Calculated properties

| Compound | Case | Method | Remark | Result |
|---|---|---|---|---|
| polar o-phase (Pca21) HfO2 (100) film with 6 layers of metal ions and vacuum on both sides | biaxially strained by -1.5%, bare surfaces, polar axis [001] | HSE06 on r2SCAN+rVV10 geometries | not checked against measurements; the k-mesh can miss a band edge | VBM depth below the mean vacuum level of the two faces 8.55 eV; mean of the top- and bottom-surface EAs 3.05 eV; theoretical VBM–CBM gap (counting any surface states) 5.51 eV |
| m-Hf0.5Zr0.5O2 (101) slab in vacuum (P21/c, 8 cation layers) | alternating Hf/Zr atomic layers, clean surfaces | HSE06 on r2SCAN+rVV10 geometries | not checked against measurements; the k-mesh can miss a band edge | VBM depth below the mean vacuum level of the two faces 7.01 eV; mean of the top- and bottom-surface EAs 1.48 eV; theoretical VBM–CBM gap (counting any surface states) 5.52 eV |
| cubic-derived (Fm-3m) ZrO2 (111) film with 5 layers of metal ions and vacuum on both sides | at -1.5% biaxial strain, bare, held to its symmetry | r2SCAN+rVV10 | the same calculation in HSE06 missed its lab check; keeps its phase only while its symmetry is held; the k-mesh can miss a band edge | E_vac − E_VBM(bulk) averaged over both surfaces 7.34 eV |